Computed values

Q: What does ωB97X-D3(BJ) give for the transition state of the gas-phase protolysis IrCl3 + N2H4 → Ir(NH2NH)Cl2 + HCl (triplet path, step 1 of 2)?
A: The r_Ir–Cl (bond cleaved in the reaction) is 3.48 angstrom, the Ir-Cl Mayer bond order (bond broken by the reaction) is 0.13, the r_H–N (bond cleaved in the reaction) is 1.07 angstrom, the H-N Mayer bond order (bond broken by the reaction) is 0.79, the Ir–N distance (bond formed in the reaction) is 2.05 angstrom and the Ir-N Mayer bond order (bond formed by the reaction) is 1.19.

Task: estimate the ωB97X-D3(BJ) result for the gas-phase ligand-exchange reaction IrCl(CO)3 + SiH(CH3)3 → IrH(CO)3 + SiCl(CH3)3.
Answer: length of the reacting Ir–Cl bond in the first reactant 2.33 angstrom, Mayer bond order of the reacting Ir-Cl bond in the first reactant 0.75, q(Ir) (Hirshfeld, reactant 1) 0.00 e, reacting Si-H bond distance in reactant 2 1.49 angstrom, Mayer bond order in reactant 2 of the Si–H bond involved in the reaction 0.94 and Hirshfeld charge at the Si center of the second reactant 0.36 e